First-principles data

Task: estimate the r2SCAN on r2SCAN+rVV10 geometries result for the reaction Si-O + H2O → Si-OH + H-O of one molecule with one Si-O bond in amorphous phase of MgSiO3 (at one 1.62 Å bond picked as typical, with the attacked Si bonded to 4 O, and the leaving O to 1 Si and 2 Mg at angles of 98° and 130° to the bond) (remark: not checked against measurements; a learned potential made the glass; other bonds change too; the search is unsure in glasses with a metal).
Answer: energy of the molecule beside the bond before it reacts (relative to the free gas and the empty glass) -0.96 eV

Task: estimate the HSE06 on r2SCAN+rVV10 geometries result for Lu-doped monoclinic ZrO2 (P21/c) with Lu on 12.5% of cation sites and charge-compensating vacancies on 3.12% of O sites (stress-free, one quasi-random Zr28Lu4O62 cell) (remark: not checked against measurements).
Answer: energy relative to the polar Pca21 phase -45.2 meV per formula unit

Q: What does LDA on r2SCAN+rVV10 geometries give for a shorted capacitor of polar (Pca21) Hf0.5Zr0.5O2 (001) between Mo(110) electrodes (8 cation planes thick, ordered alloy, bcc Mo strained to fit the film, abrupt single-domain model, polarization counted from cubic fluorite, with 1/6 O removed for each outermost cation at its top interface, at the bottom electrode) (remark: the same calculation in r2SCAN+rVV10 missed its lab check; includes any change in the interface's bonding)?
A: The change in the electron barrier on polarization switching (pointing away from the electrode minus toward it) is 0.21 eV.

Task: estimate the r2SCAN-D4//ωB97X-D3(BJ) result for the gas-phase ion-pair formation e⁻ + NEt3 → CH3CHN(CH2CH3)2⁺ + H⁻ + e⁻ (parent molecule: triethylamine) (remark: not checked against measurements).
Answer: thermochemical threshold energy at 0 K 7.90 eV

Q: What does r²SCAN give for amorphous Sn–Zn mixed oxide, Sn:Zn = 1:2 in at.% (remark: a learned potential made the glass; not checked against measurements)?
A: The share of O atoms with coordination number 2 is 1 %, the share of O atoms with coordination number 3 is 44 %, the share of O atoms with coordination number 4 is 54 % and the share of O atoms with coordination number 5 is 1 %.

Q: What does HSE06 ΔSCF on r2SCAN+rVV10 geometries give for a C atom (in C6H18HfN3; bonded to 3 H and N; one of 6 alike) of the adsorbed product of the step O-H* + Hf(NMe2)4 → O-Hf(NMe2)3* + HNMe2 on OH-terminated β-Ga2O3(010) with 5.8 terminal and 5.8 bridging hydroxyls per nm² (coverage 0.73 per nm²) (remark: its lab check passed, but had no case like this; the product may have lower forms)?
A: The core-level C 1s binding energy (from the vacuum level of the adsorbate-free surface, calibrated to one measured line) is 290.09 eV.

Task: estimate the r2SCAN+rVV10 result for the band of the N-H stretch of hydrogen-bonded NH bonded to two Si (the lower in wavenumber of 2 such; one mode per cell) at the reacting site after the step N-H* + SiH2I2 → N-SiH2I* + HI on β-Si3N4(0001) surface terminated with 6.0 NH2 and 6.0 NH per nm² (1.5 nm² cell) (remark: not checked against measurements; the product may have lower forms).
Answer: infrared intensity (per cell, field normal to the surface) 84 km/mol

Q: What does r²SCAN give for Gd-doped monoclinic ZrO2 (P21/c) with Gd on 6.25% of cation sites and charge-compensating vacancies on 1.56% of O sites (stress-free, one quasi-random Zr30Gd2O63 cell) (remark: not checked against measurements)?
A: The energy relative to the polar Pca21 phase is -38.8 meV per formula unit.